Relaxed structures from a DFT study of Al on Ti's site next to interstitial H in TiO2 (I41/amd)

They can include metastable forms, forms that only their symmetry keeps from distorting, and reference structures, such as a clean host or a free molecule. Many lattices were held, and may come from another functional. Learned potentials proposed many of the starting structures, and made any amorphous part.

A supercell with the defect (1 Al, 1 H, 108 O and 53 Ti atoms, charge +1, net moment 1 μB), relaxed in HSE06:
163
Lattice="-3.7775 7.5551 9.5809 -7.5551 3.7775 -9.5809 -13.2214 -1.8888 4.7904" pbc="T T T"
O -15.108 2.821 -6.411
O -11.33 2.84 -6.405
O -7.554 2.825 -6.407
Ti -13.22 2.843 -5.988
Ti -9.443 2.84 -5.982
Ti -5.668 2.794 -5.997
O -13.221 4.72 -5.571
O -9.418 4.721 -5.554
O -17.004 2.846 -4.008
O -13.22 2.835 -4.007
O -9.431 2.837 -4.004
O -5.666 2.821 -4.001
O -9.428 6.606 -4.005
Ti -16.994 4.745 -3.594
Ti -13.212 4.713 -3.58
Ti -9.419 4.719 -3.566
O -15.111 4.728 -3.176
O -11.314 4.725 -3.171
O -7.513 4.723 -3.077
O -13.228 0.943 -1.615
O -5.662 0.925 -1.625
O -17.004 0.962 -1.612
O -9.446 0.963 -1.615
O -1.895 0.964 -1.612
O -20.776 4.731 -1.613
O -17 4.716 -1.617
O -13.224 4.715 -1.62
O -9.449 4.722 -1.587
O -13.224 8.502 -1.618
O -9.445 8.482 -1.614
O -5.743 4.722 -1.32
Ti -15.119 0.939 -1.197
Ti -11.34 0.943 -1.199
Ti -3.782 0.939 -1.194
Ti -7.556 0.995 -1.241
Ti -15.102 4.727 -1.202
Ti -11.303 4.729 -1.2
Al -7.655 4.725 -1.192
Ti -18.882 4.772 -1.208
Ti -11.335 8.502 -1.196
O -18.917 2.833 -0.752
O -15.118 2.835 -0.762
O -11.353 2.831 -0.775
O -3.833 2.847 -0.782
O -7.499 2.851 -0.777
O -18.88 6.615 -0.786
O -15.106 6.608 -0.775
O -11.355 6.614 -0.775
O -7.501 6.597 -0.774
O -11.336 10.391 -0.783
O -11.342 0.939 0.778
O -7.546 0.922 0.781
O -15.14 0.952 0.79
O -3.787 0.951 0.777
O -18.885 4.732 0.789
O -15.142 4.717 0.788
O -11.263 4.722 0.786
O -7.869 4.722 0.773
O -15.105 8.499 0.781
O -11.339 8.505 0.78
H -8.827 4.722 0.953
Ti -18.934 2.823 1.118
Ti -7.516 2.69 1.187
Ti -15.126 2.838 1.191
Ti -11.343 2.821 1.182
Ti -3.768 2.833 1.211
Ti -22.676 6.605 1.192
Ti -18.872 6.595 1.197
Ti -15.11 6.608 1.201
Ti -11.339 6.624 1.197
Ti -7.519 6.755 1.192
Ti -15.105 10.386 1.201
Ti -11.337 10.395 1.197
O -13.236 2.845 1.611
O -9.444 2.801 1.611
O -5.677 2.897 1.598
O -20.777 6.608 1.616
O -16.998 6.623 1.615
O -13.223 6.597 1.616
O -9.445 6.635 1.613
O -13.221 10.401 1.617
O -17.07 2.834 1.701
O -11.335 -0.945 3.167
O -15.094 2.833 3.19
O -11.33 2.832 3.171
O -7.547 2.799 3.17
O -3.784 2.812 3.171
O -18.884 6.626 3.167
O -15.115 6.593 3.181
O -11.334 6.612 3.177
O -7.549 6.639 3.171
Ti -9.445 -0.963 3.571
Ti -13.222 -0.942 3.59
Ti -16.886 2.835 3.636
Ti -13.172 2.835 3.6
Ti -9.425 2.81 3.579
Ti -5.665 2.835 3.609
Ti -1.879 2.825 3.599
Ti -20.776 6.568 3.555
Ti -17.003 6.623 3.598
Ti -13.223 6.611 3.598
Ti -9.448 6.593 3.582
Ti -5.678 6.601 3.609
O -13.212 0.947 4.011
O -9.444 0.942 4.009
O -17.053 4.709 4.009
O -13.214 4.721 4.013
O -9.424 4.717 3.99
O -5.674 4.72 4.012
O -20.781 8.503 4.015
O -16.993 8.499 4.015
O -13.231 8.501 4.012
O -9.441 8.497 4.004
O -13.214 -0.942 5.568
O -16.915 2.832 5.606
O -13.224 2.834 5.571
O -9.445 2.836 5.564
O -5.661 2.832 5.568
O -20.771 6.635 5.577
O -17.013 6.606 5.571
O -13.221 6.613 5.571
O -9.446 6.605 5.56
O -5.669 6.609 5.567
Ti -13.222 0.942 5.988
Ti -16.994 4.719 6.001
Ti -13.225 4.723 5.987
Ti -9.434 4.724 5.981
Ti -5.668 4.719 5.995
Ti -17.005 8.5 5.99
Ti -13.234 8.5 5.984
Ti -9.428 8.487 5.987
Ti -20.779 8.569 5.98
O -15.106 0.922 6.409
O -11.333 0.956 6.41
O -18.902 4.659 6.388
O -15.11 4.743 6.405
O -11.332 4.73 6.401
O -7.554 4.719 6.402
O -3.778 4.722 6.405
O -22.665 8.503 6.409
O -18.894 8.511 6.409
O -15.115 8.497 6.405
O -11.333 8.504 6.405
O -7.555 8.488 6.402
O -17.01 4.731 7.959
O -13.225 4.712 7.964
O -9.439 4.723 7.956
Ti -15.111 4.723 8.383
Ti -7.556 4.722 8.387
Ti -11.333 4.76 8.359
O -15.126 2.829 8.801
O -18.888 6.616 8.803
O -15.108 6.609 8.797
O -11.335 6.611 8.797
O -7.55 6.612 8.803
O -15.113 4.72 10.358
O -11.332 4.716 10.355
Ti -11.324 6.547 10.774
Ti -18.888 6.617 10.78
Ti -15.114 6.604 10.775
O -17.006 6.611 11.193
O -13.22 6.604 11.192
O -9.442 6.605 11.195
